Simulation summary

Pd(111) (#225), film thickness 6.7 Å
functional: GGA-PBEsol
mean distance to the closest neighbouring atom: 2.738 angstrom
slab thickness d between the centres of the outermost atoms: 4.476 angstrom
minimum atomic pair distance r_min: 2.738 angstrom

AlBGaInSb₄(010) (#8), film thickness 10.7 Å
functional: GGA-PBE
mean distance to the closest neighbouring atom: 2.499 angstrom
slab thickness d between the centres of the outermost atoms: 9.556 angstrom
minimum atomic pair distance r_min: 2.242 angstrom

bcc K(111), film thickness 16.8 Å
functional: GGA-PBE
mean distance to the closest neighbouring atom: 4.469 angstrom
slab thickness d between the centres of the outermost atoms: 14.91 angstrom
minimum atomic pair distance r_min: 4.454 angstrom

MoS₆VW (#8), 2D form, 1 monolayer
functional: r2SCAN+D3(BJ)
mean distance to the closest neighbouring atom: 2.373 angstrom
height difference Δz between the highest and lowest atoms: 3.117 angstrom
cell length a: 3.178 angstrom
b: 16.55 angstrom

ordered Ta₀.₅Nb₀.₅Te₄(100) (#89), film thickness 13.3 Å
functional: GGA-PBE
mean distance to the closest neighbouring atom: 2.900 angstrom
slab thickness d between the centres of the outermost atoms: 10.76 angstrom
minimum atomic pair distance r_min: 2.865 angstrom

YRuBi (F-43m), (110) surface, 9.4 Å film
functional: GGA-PBE
mean distance to the closest neighbouring atom: 2.729 angstrom
slab thickness d between the centres of the outermost atoms: 6.978 angstrom
minimum atomic pair distance r_min: 2.687 angstrom

ordered In₀.₂₅Ga₀.₇₅As₀.₇₅Sb₀.₂₅(010) (#8), film thickness 10.4 Å
functional: GGA-PBEsol
mean distance to the closest neighbouring atom: 2.493 angstrom
slab thickness d between the centres of the outermost atoms: 9.210 angstrom
minimum atomic pair distance r_min: 2.413 angstrom

theta-Al₂Cu(100) (#140), film thickness 9.0 Å
functional: r2SCAN meta-GGA
mean distance to the closest neighbouring atom: 2.464 angstrom
slab thickness d between the centres of the outermost atoms: 7.271 angstrom
minimum atomic pair distance r_min: 2.406 angstrom

HfSi₂Ta(112̄0) (#166), film thickness 5.5 Å
functional: GGA-PBEsol
mean distance to the closest neighbouring atom: 2.513 angstrom
slab thickness d between the centres of the outermost atoms: 4.046 angstrom
minimum atomic pair distance r_min: 2.433 angstrom

Fe₃Ni₂(100) (#12), film thickness 11.3 Å
functional: GGA-PBEsol
mean distance to the closest neighbouring atom: 2.359 angstrom
slab thickness d between the centres of the outermost atoms: 9.786 angstrom
minimum atomic pair distance r_min: 2.309 angstrom

Ba3Sc2O6 (I4/mmm), (101) surface, 4.0 Å film
functional: GGA-PBEsol
mean distance to the closest neighbouring atom: 2.153 angstrom
slab thickness d between the centres of the outermost atoms: 3.369 angstrom
minimum atomic pair distance r_min: 1.936 angstrom

Hf₃S₄Se₂SnTe₂, 2D form
functional: GGA-PBE
mean distance to the closest neighbouring atom: 2.617 angstrom
height difference Δz between the highest and lowest atoms: 3.388 angstrom
cell length a: 7.527 angstrom
b: 13.27 angstrom
average bond length from Sn to its 6 closest atoms: 2.756 angstrom
average bond length from Hf to its 6 closest atoms: 2.687 angstrom